Simulation summary

## half-Heusler ZrRuSb, silicon at the antimony position (SiSb), sublattice concentration 1/8
r²SCAN results
near-Fermi-level density of states (DOS, window half-width ≈ 0.4 eV): 1.089 states/eV per atom

## O1 Ra1, (11-20) film, thickness: approx. 12 Å
HSE06 results
IP: 2.57 eV

## Br1 F2 K3 (#71)
GGA-PBEsol results
remark: doubtful
hole conductivity effective mass (directional harmonic mean): 1.418 m_0

## Cl6 Cs2 Fe1 Li1 (#225), (110) slab, thickness t = 10.6 Å
r²SCAN results
remark: not the ground state
magnetic moment: 0.50 Bohr magnetons per atom

## Heusler TiNi2Ga, (110) slab, thickness t = 6.2 Å
GGA-PBEsol results
E_vac − EF: 4.28 eV

## Al2S2Se (I41md)
mBEEF results
ΔHf: -1.17 eV atom⁻¹

## Mn1 Na2 Se4 Sn1 (#82)
PBEsol+DMFT results
maximum PM-phase persistent d-shell moment: 4.737 μB
largest instantaneous d-electron local moment: 4.766 μB

## Nb2Co7, (001) film, about 12 Å thick
GGA-PBEsol results
length of lattice vector a: 4.514 angstrom
cell length b: 7.972 angstrom
average nearest-neighbour interatomic distance: 2.379 angstrom
vertical distance between the top and bottom atoms: 9.874 angstrom

## Cd1 Sb2 Si1 (#122), (110) slab, thickness t = 9.0 Å
HSE06 results
average nearest-neighbour interatomic distance: 2.614 angstrom
separation of the film's two opposite outermost atomic planes: 7.861 angstrom
closest atom–atom distance: 2.475 angstrom

## Au4 Ge1 Sb3 (#221), indium at the gold position (InAu) (next to 6 Sb), sublattice concentration 1/16
vdW-DF3-opt2 results
near-Fermi-level density of states (DOS, window half-width ≈ 0.4 eV): 0.434 states/eV per atom

## CaGa2Al2 (P4/nmm), (100) surface, 6.4 Å film
WC results
near-Fermi-level density of states (DOS, window half-width ≈ 0.2 eV): 0.487 states/eV per atom

## Hf1 Mn3 Ta2 (#123), (110) slab, thickness t = 4.3 Å
r2SCAN+rVV10 results
magnetic moment: 0.96 Bohr magnetons per atom